{"compound": "subsurface interstitial O under the Al/Ir-terminated IrAl(110) surface", "system": "the most weakly bound atom of an adsorbed layer of 9.8 O atoms/nm² (5 per cell), with the others left on the surface, most stable site 2.15 to 4.3 Å deep", "method": "rev-vdW-DF2", "remark": "a whole plane shifted sideways, so it may depend on the slab's size; metastable, as a structure with a displaced host atom lies lower", "vibrational frequency of O in the fixed host (lowest of three modes) [cm⁻¹]": 382, "vibrational frequency of O in the fixed host (middle of three modes) [cm⁻¹]": 471, "vibrational frequency of O in the fixed host (highest of three modes) [cm⁻¹]": 649}
{"compound": "subsurface O_i in Rh(111)", "system": "the most weakly bound atom of an adsorbed layer of 5.3 O atoms/nm² (3 per cell), with the others left on the surface, most stable site 2.15 to 4.3 Å deep", "method": "rev-vdW-DF2", "vibrational frequency of O in the fixed host (lowest of three modes) [cm⁻¹]": 566, "vibrational frequency of O in the fixed host (middle of three modes) [cm⁻¹]": 570, "vibrational frequency of O in the fixed host (highest of three modes) [cm⁻¹]": 615}